CaZnBi (I4/mmm, #139) / DFT (r2SCAN) (remark: without LO-TO splitting) / maximum zone-center phonon frequency (no LO-TO splitting) 195 cm⁻¹
WSn<sub>3</sub>S<sub>6</sub>Te<sub>2</sub> (P3m1, #156), fixed WMo<sub>3</sub>S<sub>6</sub>Te<sub>2</sub> cell / rVV10 (remark: without LO-TO splitting) / maximum zone-center phonon frequency (no LO-TO splitting) 380 cm⁻¹